Calculated properties

Compound  Symmetry  System  Functional  Remark  Result
insertion SiCl(CH3)3(g) + GeH2(g) → CH3GeH2SiCl(CH3)CH3(g)  -  -  transition-state theory with Eckart tunneling on CCSD(T)//ωB97X-D3(BJ)  the same calculation in ωB97M-V missed its lab check on rates; may be far slower at low pressure; its basis overbinds saddles with such heavy atoms, so the barrier is probably too low  log₁₀ of the second-order rate constant (cm³ molecule⁻¹ s⁻¹) in the infinite-pressure limit at 100 °C -25.0; log₁₀ of the second-order rate constant (cm³ molecule⁻¹ s⁻¹) in the infinite-pressure limit at 200 °C -22.7; log₁₀ of the second-order rate constant (cm³ molecule⁻¹ s⁻¹) in the infinite-pressure limit at 300 °C -21.2; log₁₀ of the second-order rate constant (cm³ molecule⁻¹ s⁻¹) in the infinite-pressure limit at 400 °C -20.1
α-Al2O3 (0001) (hydroxylated, bridging OH: 15.3 nm⁻²)  -  surface O atom (bonded to 2 Al, and to Al of the adsorbate; accepting an H bond from O; level with the adsorbate-free surface's top heavy atom) beside the adsorbed product of the step O-AlMe2* → O-Al(CH2)* + CH4 (earlier: AlMe3 monomer binds at O-H and loses Me as CH4), adsorption density 0.73 nm⁻²  r2SCAN ΔSCF on r2SCAN+rVV10 geometries  its lab check passed, but had no case like this; the product may have lower forms  O 1s core ionization energy (relative to the vacuum level of the surface with no adsorbate, calibrated using one experimental peak) 533.73 eV; ΔBE(O 1s) vs. the substrate peak -0.51 eV; O 1s core-level shift excluding final-state screening, relative to the same line of the substrate -0.66 eV; O 1s final-state shift vs. the substrate line 0.15 eV
Ge dangling bond (backed by two O and one Ge) with added Cl near the interface of GeO2 on Ge(001) (model 2)  -  distance from interface 1 into the amorphous GeO2: 1.2 Å  HSE06  one site in one model; the site was built around H, so may be tight; a lower structure may be missing; not checked against measurements  E_bind of Cl (isolated-atom reference, positive = stable against loss of the atom), same charge 0 with and without the atom 3.26 eV; energy gained on binding a free chlorine atom when the Fermi level lies at the valence band maximum of germanium 2.64 eV; binding energy relative to an isolated Cl atom with the Fermi level at Ge midgap (positive = bound) 2.97 eV; energy required to remove Cl as a free atom with EF at the bottom of the Ge conduction band 2.97 eV
glassy Ga2O3  -  O atom (bonded to 3 Ga; 2.98 Å from the defect) at an O vacancy (charge +2; the missing O was bonded to 3 Ga; nearest metals Ga at 1.6 Å, Ga at 2.5 Å, Ga at 2.7 Å, Ga at 3.2 Å and Ga at 3.3 Å)  r2SCAN  such values missed their lab check; a learned potential made the glass  ¹⁷O quadrupole coupling C_Q (eQV_zz/h) 4.87 MHz; asymmetry parameter of the nuclear quadrupole interaction 0.07
(111) superlattice composed of the perovskites BaTiO3 and CaTiO3  -  2 and 2 cation planes in turn, stress-free, space group R3, pseudocubic axes a ≤ b ≤ c, single domain at 0 K and fixed strain  r2SCAN+rVV10 with PBEsol's Born charges and ε∞  this method missed its lab check; the cell is polar, so this may be a frozen ferroelectric's response  secant permittivity along the layer normal between ±1 MV/cm 51.6; induced polarization at 1 MV/cm perpendicular to the layers, stiffer sense 3.98 μC cm⁻²; stored energy density at 1 MV/cm, cross-plane, in the stiffer sense 1.94 J/cm³; ΔP at 1 MV/cm normal to the layers, softer sense 4.97 μC cm⁻²; Wst at 1 MV/cm out of plane, in the softer sense 2.56 J/cm³
sinoite (Si2N2O)  -  Al–B complex (Al_{Si}–B_{Si}), charge -1, spin 1/2, about C1 symmetry, nucleus: O with 1 B at 1.46 Å and 1 Si at 1.61 Å, 2.42 Å from the atom with the most spin  r2SCAN on HSE06 geometries  in a test radical the isotropic part was over 25% off the all-electron value  ¹⁷O A_iso -25.1 MHz; anisotropic part b of the ¹⁷O hyperfine interaction (A∥ = a_iso + 2b) -7.87 MHz
Si dangling bond (backed by three C) with N in place of the Si near the interface of SiO2 on the polar faces of 4H-SiC (model 2)  -  distance from interface 1 0.8 Å, within 4H-SiC, (0001) Si-face in contact with SiO2  r2SCAN  one site in one model; shallow levels aren't counted  q(EF = E_VBM), 4H-SiC 1 e; stable charge state for EF at the 4H-SiC conduction band minimum 0.00 e
MoC  P-6m2  Cr migration by the vacancy mechanism, on Mo's site, paired with a vacancy of Mo  r2SCAN  not checked against measurements  solute–vacancy binding energy (positive = attractive) 0.06 eV